DFT results

We ran r²SCAN on MgZn$_2$S$_3$ (No. 156) (at 0.5 GPa) and found that its computed smallest direct gap is 2.950 eV. We ran HSE on Sc$_5$C$_3$N (No. 186) (sheared by +1.5% between the [0001] and [1$\bar{1}$00] axes) and found that its computed smallest direct gap is 0.662 eV, its E$_{strained}$ − E$_{unstrained}$ is 0.641 meV per atom and its shear stress τ is 0.874 GPa.